DFT results

orthorhombic Mg3Co2O7 in #36 / r2SCAN+U / mean Bader charge (Mg): 1.76 e / mean Bader charge (Co): 1.66 e / mean Bader charge (O): -1.23 e
orthorhombic Ba3Au3In8 in #71 / r²SCAN / width of hyperbolic range: 0.00 eV / mean interband ε2 from 800 to 2500 nm: 40
FeNi2PtN in P4/mmm / r²SCAN / nearest neighbours (Ni–N): 1.89 Å / nearest neighbours (Fe–N): 1.92 Å / nearest neighbours (Fe–Pt): 2.68 Å
tetragonal FeOsZn in #129 / r²SCAN / bulk modulus: 170 GPa
rhombohedral LaMgAu4In2 in #166 / r²SCAN / unscreened plasma energy of free electrons: 5.33 eV / least unscreened plasma energy over polarisations: 3.86 eV / lowest plasmon: 11.21 eV / plasmonic quality −ε1/ε2 at 633 nm: 0.58 / sunlight absorbed by an opaque piece: 30 % / daylight through a 10 nm film: 26 %
monoclinic AgIrBr4 in #12 / r2SCAN+rVV10 / electron mass (along b): 0.50 m_e / electron mass (along a): 3.2 m_e / electron mass (normal to the ab plane): 28 m_e
monoclinic NaGaNpO5 in #15 / r2SCAN+U / energy above hull: 73 meV/atom / density: 5.95 g/cm³
tetragonal WRh3Ga2 in #123 / r²SCAN / states at Fermi level with spin-orbit coupling: 0.45 per eV per atom